Simulation summary

| Formula | Space group | System | Theory | Remark | Result | experiment |
|---|---|---|---|---|---|---|
| S8 Si1 V4 | No. 216 | - | PET-OMat-S (machine-learned potential) | - | isotropic shear modulus μ (Hill approximation) 37.89 GPa; E_Hill 96.96 GPa; second-order elastic constant C11 124.4 GPa; second-order elastic constant C12 47.64 GPa; second-order elastic constant C44 37.57 GPa; Voigt-Reuss-Hill Poisson ratio ν_VRH 0.279 | - |
| α-MgH2 | - | - | PBEsol | - | isotropic shear modulus μ (Hill approximation) 32.92 GPa; E_Hill 81.60 GPa; second-order elastic constant C11 69.27 GPa; second-order elastic constant C12 41.48 GPa; second-order elastic constant C13 31.59 GPa | - |
| MgHfZn | P4/nmm | - | MACE-MPA-0 (machine-learned potential) | doubtful: it relaxed to a cell whose proportions differ from the given one's by over 8% | isotropic shear modulus μ (Hill approximation) 35.71 GPa; E_Hill 91.32 GPa; second-order elastic constant C11 118.0 GPa; second-order elastic constant C12 34.96 GPa; second-order elastic constant C13 57.93 GPa; second-order elastic constant C33 83.10 GPa | - |
| Se1 Te5 | No. 1 | - | PBEsol | - | isotropic shear modulus μ (Hill approximation) 21.95 GPa; E_Hill 54.39 GPa; highest phonon frequency at q = 0 for the cell used in the calculation 152.5 1/cm; alloy formation energy referenced to the P3121 phases of tellurium and selenium -1.944 meV per atom; Voigt-Reuss-Hill Poisson ratio ν_VRH 0.239; vL (polycrystal) 3.142 km/s | - |
| indium gallium aluminum phosphide In2GaAlP4 | No. 115 | - | r2SCAN | - | isotropic shear modulus μ (Hill approximation) 42.89 GPa; E_Hill 108.8 GPa; second-order elastic constant C11 144.2 GPa; second-order elastic constant C12 31.42 GPa; second-order elastic constant C13 59.09 GPa | - |
| strontium cadmium sulfide Sr3CdS4 | No. 221 | - | SevenNet-l3i5+D3(BJ) (machine-learned potential) | - | isotropic shear modulus μ (Hill approximation) 30.50 GPa; E_Hill 77.46 GPa; second-order elastic constant C11 121.0 GPa; second-order elastic constant C12 23.64 GPa; second-order elastic constant C44 22.09 GPa; Voigt-Reuss-Hill Poisson ratio ν_VRH 0.270 | - |
| BaSrCa2O8 | C2/m | - | SevenNet-l3i5 (machine-learned potential) | doubtful: it relaxed to a cell whose proportions differ from the given one's by over 8% | isotropic shear modulus μ (Hill approximation) 25.93 GPa; E_Hill 69.19 GPa; highest phonon frequency at q = 0 for the cell used in the calculation 902.5 1/cm; Voigt-Reuss-Hill Poisson ratio ν_VRH 0.334; vL (polycrystal) 5.088 km/s; vt (polycrystal) 2.539 km/s | - |
| In2Ga3Al2As7 | R3m | - | PBEsol | - | isotropic shear modulus μ (Hill approximation) 35.16 GPa; E_Hill 89.33 GPa; second-order elastic constant C11 117.3 GPa; second-order elastic constant C12 41.10 GPa; second-order elastic constant C13 34.25 GPa; second-order elastic constant C33 129.4 GPa | - |
| Ca3 O5 Si1 | No. 215 | - | BEEF-vdW | - | isotropic shear modulus μ (Hill approximation) 38.84 GPa; E_Hill 102.7 GPa; second-order elastic constant C11 128.9 GPa; second-order elastic constant C12 79.40 GPa; second-order elastic constant C44 52.51 GPa | Ca3 O5 Si1 (phase not stated): Young's modulus 135 GPa |
| intermetallic AgCu3Pt2 | No. 156 | - | PET-OMat-S (machine-learned potential) | - | isotropic shear modulus μ (Hill approximation) 60.17 GPa; E_Hill 160.8 GPa; second-order elastic constant C11 278.4 GPa; second-order elastic constant C12 121.1 GPa; second-order elastic constant C13 104.1 GPa; second-order elastic constant C33 255.6 GPa | - |
| intermetallic Ag5Sn | No. 189 | - | PET-OMAD-S (machine-learned potential) | - | isotropic shear modulus μ (Hill approximation) 20.22 GPa; E_Hill 56.92 GPa; second-order elastic constant C11 126.7 GPa; second-order elastic constant C12 100.9 GPa; second-order elastic constant C13 78.95 GPa; second-order elastic constant C33 152.1 GPa | - |
| Zn4SeS3F4 | P1 | - | PET-MAD-S 1.6+D3(BJ) (machine-learned potential) | - | isotropic shear modulus μ (Hill approximation) 11.97 GPa; E_Hill 29.71 GPa; highest phonon frequency at q = 0 for the cell used in the calculation 526.6 1/cm; ΔE_mix vs. C2 ZnSeF and C2 ZnSF 0.884 meV per atom; Voigt-Reuss-Hill Poisson ratio ν_VRH 0.242; vL (polycrystal) 3.082 km/s | - |
| alpha-CdSO4 | - | at 2 GPa | PBEsol | - | isotropic shear modulus μ (Hill approximation) 29.24 GPa; E_Hill 78.09 GPa; Voigt-Reuss-Hill Poisson ratio ν_VRH 0.335; vL (polycrystal) 4.937 km/s; vt (polycrystal) 2.457 km/s | - |
| Al3 Ga2 N3 P2 | No. 160 | - | PET-MAD-S 1.6 (machine-learned potential) | - | isotropic shear modulus μ (Hill approximation) 69.30 GPa; E_Hill 175.4 GPa; second-order elastic constant C11 208.8 GPa; second-order elastic constant C12 60.03 GPa; second-order elastic constant C13 74.54 GPa; second-order elastic constant C33 305.6 GPa | - |
| lead hafnium oxide PbHfO3 | No. 11 | - | r2SCAN | - | isotropic shear modulus μ (Hill approximation) 52.50 GPa; E_Hill 131.2 GPa; Voigt-Reuss-Hill Poisson ratio ν_VRH 0.250; vL (polycrystal) 4.032 km/s; vt (polycrystal) 2.329 km/s | - |
| scandium indium sulfide Sc2In2S | No. 166 | - | PET-MAD-S 1.6 (machine-learned potential) | - | isotropic shear modulus μ (Hill approximation) 24.10 GPa; E_Hill 64.28 GPa; second-order elastic constant C11 105.1 GPa; second-order elastic constant C12 24.02 GPa; second-order elastic constant C13 45.92 GPa; second-order elastic constant C33 159.3 GPa | - |